Formula & Symmetry & System & Functional & Remark & Result \\
\hline
In DB (neighbors: 2 P, 1 O) near the Al₂O₃/InP(001) interface (In-terminated InP) & - & 0.4 Å into the InP from interface 2, the lower cation-terminated (001) face of InP against Al2O3, total charge 0, reaction: In-H + H′2 → In-H′ + HH′ & r²SCAN+rVV10 & one path at one site in one model; not checked against measurements & energy of the initial state relative to the neutral passivated site alone and H2 in the gas -0.04 eV; energy of the transition state relative to the neutral passivated site alone and H2 in the gas 0.61 eV \\
sapphire (alumina) & - & fluorine atom occupying an oxygen lattice site next to a nitrogen atom occupying an oxygen lattice site, charge -1, spin 1/2, about C1 symmetry, nucleus: O with 4 Al at 1.82 to 2.01 Å, 3.46 Å from the atom with the most spin & HSE06 & this charge is never the stable one & isotropic ¹⁷O hyperfine coupling a -22.2 MHz; axial ¹⁷O hyperfine coupling b (A∥ = a + 2b) -1.17 MHz; quadrupole coupling eQVzz/h of ¹⁷O 1.98 MHz; field-gradient asymmetry η 0.39; net spin on the atom (in its Voronoi cell) 0.021 electrons; net s spin on the atom (in its PAW sphere) 0.002 electrons \\
amorphous HfO2 with 6.7 F per nm² & - & Cl atom (in Cl5Si2; bonded to Si; one of 4 alike) of reacted Si2Cl6 (split into Cl5FSi2 (with F from the slab, on Hf) and Cl (on Hf)), coverage 0.84 per nm² & PBEsol ΔSCF on r²SCAN+rVV10 geometries & not checked against measurements; one small patch, and a learned potential made the glass; the surface is metastable, as it has a lower form; other products may be lower & core-level Cl 2p3/2 binding-energy shift (relative to Cl bonded to Si in gaseous Si2Cl6) -0.34 eV \\
carbon on the oxygen site with added hydrogen near the interface of a-Al₂O₃ on a-InGaZnO₄ & - & distance from interface 1 into the amorphous InGaZnO₄: 2.8 Å & HISS & one site in one model; includes a wider rearrangement of the stack; an unsure charge correction; its depth differs with its charge; not checked against measurements & binding energy (positive if bound) relative to a free H atom (charge +4 before and after) 1.25 eV \\
amorphous In-Ga-Zn oxide (In:Ga:Zn = 3:2:1) & - & Zn atom (bonded to 4 O; 3.52 Å from the defect) at interstitial H (charge -1; as H on metal; nearest metals In at 1.8 Å, Zn at 2.1 Å, Ga at 2.7 Å, Zn at 3.1 Å and Ga at 3.5 Å) & HSE06 on r²SCAN geometries & such values missed their lab check; a learned potential made the glass; usually not the lowest form at this charge & quadrupole coupling C_Q of ⁶⁷Zn 23.9 MHz \\
multilayer WSe₂ with 5 layers in AbA-BaB-AbA-BaB-AbA registry & - & stacking order: bottom → top, anions: uppercase & rev-vdW-DF2 & not checked against measurements; sensitive to the choice of valence shells & interlayer binding energy (per interface) 23.11 meV/Å² \\
clean Co(0001) & - & C atom (bonded to 3 H and Ga; one of 2 alike) of intact adsorbed GaMe3, adsorbate coverage of 1.19 per nm² & RPBE ΔSCF on r²SCAN+rVV10 geometries & not checked against measurements; at best metastable, as a reacted form is lower & core-level C 1s binding-energy shift (relative to C bonded to 3 H and Ga in gaseous GaMe3, after adding the adsorbate-free surface's work function) -1.83 eV \\
wurtzite InN & P63mc & Pb on In's site & HSE06 & - & distance from the Pb atom to its nearest neighbour, N (charge +1) 2.17 Å; displacement of the Pb atom from the lattice site (charge +1) 0.01 Å \\
ferroelectric o-phase (Pca21) Hf₀.₅Zr₀.₅O₂ (001) layer between two grounded Mo (110) contacts & - & 8 cation planes thick, ordered alloy, bcc Mo strained to fit the film, abrupt single-domain model, polarization counted from cubic fluorite, with Mo in place of all the outermost cations and 1 O added for each outermost cation at its top interface, polarized toward the top interface, at the interface that the polarization points away from & r²SCAN+rVV10 & not checked against measurements & distance from the film's outermost cations to the electrode's first plane 2.81 Å; buckling of the electrode's first plane 0.25 Å; Bader charge of the nearer half of the electrode 3.17 e/nm²; mean Bader charge of the film's outermost O -1.24 e; greatest height of the film's O beyond its outermost cations 1.50 Å \\
MoBr₄* dissociation to MoBr₃* + Br* on CH₃/Mo(110) with 7.1 CH₃ species/nm² & - & periodic surface cell of 1.12 square nanometres & optB88-vdW//rev-vdW-DF2 & the same calculation in rev-vdW-DF2 missed its lab check on clean surfaces' barriers & activation barrier from the adsorbed reactant 0.37 eV; energy of the transition state relative to the gas-phase reactant -1.00 eV \\
amorphous In-Zn oxide (In:Zn = 5:1) & - & O atom (bonded to 4 In; 2.79 Å from the defect) at an O vacancy holding two H (charge 0; as two H on metals; the missing O was bonded to 2 In and 1 Zn; nearest metals Zn at 1.9 Å, In at 2.2 Å, In at 2.4 Å, Zn at 3.2 Å and In at 3.4 Å) & r²SCAN & such values missed their lab check; a learned potential made the glass; the structure isn't a minimum in HSE06 & quadrupole coupling C_Q of ¹⁷O 2.22 MHz; field-gradient asymmetry η 0.61 \\
niobium trialuminide & I4/mmm, #139 & bismuth atom occupying an aluminum lattice site, lowest-energy inequivalent site, rich limits bounded by the elemental phases or spontaneous vacancy formation, competing compounds not considered & RPBE on r²SCAN geometries & not checked against measurements & solution energy (Nb-rich, Bi from bulk Bi) 1.90 eV; solution energy (Al-rich, Bi from bulk Bi) 2.46 eV \\